DFT results

According to MACE-MPA-0 (machine-learned potential), a neutral W vacancy (site 2 of 2) in W3Ag in P2/m (24-atom cell, Ag-rich) has a ΔE_f of 2.31 eV.